DFT results

r²SCAN run on Ba₂Ti₃O₈ in No. 65 finished: average volume per atom = 12.3 Å³/atom
r²SCAN run on Li4Mo4N7 in R3m finished: theoretical density = 5.50 g/cm3, energy of cohesion = 4.80 eV per atom, density of states at the Fermi level = 0.306 per eV per atom
r²SCAN+rVV10 run on K₂HgSe in No. 225 finished: modulus of rigidity = 13 GPa, E-modulus = 34 GPa
r²SCAN run on Y₂Ti₃O₇S₂ in No. 36 finished: average volume per atom = 14.8 Å³/atom
r²SCAN run on CuZr4Se4S4 in F-43m finished: compression modulus = 64 GPa
r²SCAN run on CuGeSiP₃ in No. 9 finished: theoretical density = 3.86 g/cm3, energy above the lowest-energy combination of other phases = 0 meV per atom, energy of cohesion = 3.97 eV per atom
r²SCAN run on Sc₂IF₅ in No. 65 finished: theoretical density = 2.98 g/cm3, energy above the lowest-energy combination of other phases = 20 meV per atom, energy of cohesion = 5.48 eV per atom
r²SCAN run on Ca₉Pd₆H₂ in No. 148 finished: formation enthalpy = -0.61 eV per atom
r²SCAN run on Hf2SnO5 in P-1 finished: modulus of rigidity = 55 GPa, E-modulus = 137 GPa
r²SCAN run on Mo₂Ir₂N in No. 194 finished: formation enthalpy = -0.40 eV per atom
r²SCAN run on (001) Y₄Hf₅N₁₀ surface in No. 12 finished: surface energy = 1.43 J/m^2
r²SCAN+rVV10 run on Hg₂Cd₂TeSe₃ in No. 5 finished: magnetization M = 0.00 μB per atom
derived from HSE06, and from a hydrogen-like model (on r²SCAN+rVV10's band mass), and from the study of a defect (r²SCAN+rVV10, against HSE06's band edges) run on Ba3SrC6 in Pm, N on C's site finished: ionized donor formation energy with the Fermi level at the conduction band minimum = 0.38 eV
r²SCAN run on BeSi₃As₂ in No. 115 finished: formation enthalpy = -0.18 eV per atom
r²SCAN with spin-orbit coupling run on BaAu₂O₂ in No. 141 finished: valence-band-edge spin splitting calculated with r²SCAN = 0.000 meV, linear spin-splitting coefficient at the valence band maximum (r2SCAN) = 0.00 eV Å, Rashba-like share of the spin pattern at the top of the valence band (r2SCAN meta-GGA) = 0.00 %, conduction-band-edge spin splitting calculated with r²SCAN = 0.000 meV, linear spin-splitting coefficient at the conduction band minimum (r2SCAN) = 0.00 eV Å
r²SCAN+rVV10 run on Sc₃TaC₃ in No. 160 finished: average volume per atom = 14.1 Å³/atom
r²SCAN+rVV10 run on (112) Ge₂AsTe₃ surface in No. 71 (remark: perhaps lowered by a distortion) finished: surface energy = 0.17 J/m^2
r²SCAN run on YbMg2N2 in P-3m1, neutral N vacancy finished: total magnetic moment change ΔM upon vacancy formation = 0.58 μB
r²SCAN run on Re₄C₂N in No. 194 finished: magnetization M = 0.00 μB per atom
r²SCAN+rVV10 run on (112̄0) Ta₃Ru₈Al₃Sn₂ surface in No. 166 finished: surface energy = 2.74 J/m^2
r²SCAN run on Co₂HfGe in No. 63 finished: lowest antisite pair formation energy = 2.99 eV
r²SCAN+rVV10 run on (213̄1) Y₃IrO₆ surface in No. 148 finished: surface energy = 1.48 J/m^2
r²SCAN run on Mg₃Be₁₀N₈ in No. 164 finished: formation enthalpy = -1.02 eV per atom
HSE run on CaAlBO4 in P21 finished: calculated minimum direct energy gap = 6.94 eV